First-principles data

Within rVV10, FeGeOSe (space group Pca2$_1$, #29) (remark: not the ground state) is found to have a lowest q = 0 optical phonon frequency ν$_{opt}$ (minus sign if imaginary) of -67.25 cm^-1.

CrMn$_3$Te$_8$ (space group R$\bar{3}$m, #166) was studied in rVV10, where its lowest q = 0 optical phonon frequency ν$_{opt}$ (minus sign if imaginary) equals 67.66 cm^-1.

HfPd$_2$Ag (space group P4/mmm, #123) was studied in WC (remark: doubtful: it includes the strain energy of another functional's geometry), where its ΔH$_f$ equals -0.58 eV atom⁻¹.

Within r2SCAN, the (10$\bar{1}$0) facet of Ag$_7$Cu$_2$ (space group P$\bar{3}$m1, #164) (film 9.8 angstroms in thickness) is found to have a surface energy per unit area of 0.99 J/m^2.

Within PBEsol, a thin film exposing the (100) face of Pt$_2$Al (~11 Å thick, outermost Pt replaced by Ir) is found to have a density of electronic states g(E) within roughly 0.2 eV on either side of the Fermi level of 0.547 states/eV per atom.

Within PET-MAD-S 1.6 (machine-learned potential), CaY$_2$Au$_2$AgIn$_3$ (space group Imm2, #44) is found to have a shear modulus (VRH average) of 29.04 GPa, a Hill-averaged Young's modulus of 76.32 GPa, a Poisson's ratio (Voigt–Reuss–Hill average) of 0.314, a polycrystalline P-wave velocity of 3.549 km/s, a polycrystalline transverse sound velocity of 1.848 km/s and a θ$_D$^el of 216.2 K.

NiNbO4 (space group I41md) was studied in PBEsol (remark: without LO-TO splitting), where its maximum zone-center phonon frequency (no LO-TO splitting) equals 793 cm^-1.

Within SevenNet-0 (machine-learned potential), a neutral Ga vacancy (V$_\text{Ga}$) in GaPOS$_3$ (space group P1, #1) (36-atom supercell, elemental reference states) is found to have a formation enthalpy of 3.47 eV.

The (11-20) surface of LaRuSbO6 (space group P312) (10.5 Å film) was studied in r2SCAN (remark: doubtful: the cells may be in different spin or electronic states, so their differences needn't come from the stated change), where its computed bandgap equals 0.45 eV.

Ta replacing Nb (Ta$_\text{Nb}$) in scheelite lanthanum orthoniobate (1 out of 8) was studied in r2SCAN, where its a-axis length equals 5.407 angstrom, its cell parameter along the c axis equals 11.62 angstrom, its average distance from the dopant site to its 4 nearest neighbors equals 1.869 angstrom and its relative change in mean atomic volume equals 0.003 %.

The (001) facet of MoCoGe (space group Pnma, #62) (film 3.5 angstroms in thickness) was studied in PBEsol, where its surface energy per unit area equals 2.16 J/m^2.

Within HISS, YNi$_4$Ga$_2$Al (space group R$\bar{3}$m, #166) is found to have a computed bandgap of 0.00 eV.